First-principles data

According to r2SCAN, CsAlCl4 (100) in Pnma (5.8-Å-thick slab) has an electron affinity χ of 1.4 eV. At the GFN1-xTB (tight binding) level, a C_O center (5-fold site) in Ti4O5 in I4/m (on 1 of 20 sublattice sites) shows a DOS within ~0.4 eV of EF of 2.017 states/eV per atom. According to LDA, Sc2AgGa2 (100) in P4/mbm (6.7-Å-thick slab) has a WF of 3.8 eV. According to AM05, Tl2ZrF6 (10-10) in P-3m1 (10.5-Å-thick slab) has an ionization potential of 7.3 eV. At the HSEsol level, a neutral V_Fe center (site 3 of 5) in Fe5Co3B8 in Pm (supercell of 32 atoms) shows a DOS within ~0.4 eV of EF of 0.249 states/eV per atom, a spin polarization ratio near the Fermi energy of -17.37 %, a total spin magnetic moment of the cell of 25.46 Bohr magnetons and a max. atomic spin moment ms of 2.730 Bohr magnetons. At the HSE06 level, Ag3AsS4 in Pmn21 shows a strong-absorption onset (α = 10 μm⁻¹) of 2.532 eV, a reflectance R at λ = 589 nm of 24.77 %, a RI at 589 nm of 2.961, an extinction coefficient at 589 nm of 0.236, a RI at 193 nm of 2.113 and an extinction coefficient at 193 nm of 1.178. At the r²SCAN+rVV10 level, Re substituting for Mn in MnAl6 in Cmcm (1 in 4) shows a DOS within ~0.4 eV of EF of 0.294 states/eV per atom. According to PET-OMat-S (machine-learned potential), CrSbSe (001) in P213 (6.3-Å-thick slab) has a surface energy σ of 0.5 J m-2. At the PBEsol level, CrTiCN in P4mm shows an atomic volume of 9 A^3/atom. At the LDA level, a two-dimensional (2D) nanosheet of V2S in P4/nmm (N = 2 layers) shows a DOS within ~0.2 eV of EF of 0.772 states/eV per atom. At the rVV10 level, Mg substituting for As in AsOF in P21/c (1 in 8) shows a total spin magnetic moment of the cell of 1 Bohr magnetons and a max. atomic spin moment ms of 0.200 Bohr magnetons. According to r2SCAN, CoPt8 (110) in I4/mmm (5.8-Å-thick slab) has a net magnetization of 0.3 μB per atom. According to PBEsol, Sc4SbTe3 in I4/mmm has a DOS within ~0.4 eV of EF of 0.637 states/eV per atom. According to BLYP, Na4AgCl5 (11-20) in R-3m (7.9-Å-thick slab) has an ionization potential of 5.1 eV. According to HSE06, a Se_Br center in BeCu2Br4 in I-42m (on 1 of 20 sublattice sites) (remark: doubtful: it includes the strain energy of another functional's geometry) has a substitution energy of 1.5 eV. At the HISS level, ScPd7Ga2 in I4/mmm shows a calculated bandgap energy of 0.0 eV. At the r2SCAN level, RbAmCO5 in P63/mmc (remark: doubtful) shows a DOS within ~0.4 eV of EF of 0.334 states/eV per atom and a spin polarization ratio near the Fermi energy of 100 %. According to DD-RSH-CAM, Te substituting for At in CaHOAt in C2/m (1 in 8) (remark: doubtful) has a total spin magnetic moment of the cell of 0.000 Bohr magnetons and a max. atomic spin moment ms of 0.000 Bohr magnetons. According to vdW-DF-cx, double perovskite LiLa2SbO6 (010) (5.7-Å-thick slab) has a calculated bandgap energy of 2.5 eV. According to SevenNet-0 (machine-learned potential), the (110) surface of Ta5W4Ru in P4/mmm (6.8 Å film) has a surface energy σ of 2.9 J m-2. At the HSE06 level, Ba4GaO (110) in Pmn21 (12.4-Å-thick slab) shows a WF of 2.4 eV. According to r²SCAN+D3(BJ), a neutral v_Te center (site 1 of 4) in HfZr2VTe8 in P2/m (pure-element reservoirs, 24-atom supercell) has a defect formation enthalpy ΔHf of 1.7 eV. According to r²SCAN+D3(BJ), YHSe2 in P21/m has an electron band mass of 1.10 m_e. At the HISS level, Rh substituting for Pt (3-fold site) in Pt2S3 in R-3m (1 in 12) shows a DOS within ~0.4 eV of EF of 0.158 states/eV per atom.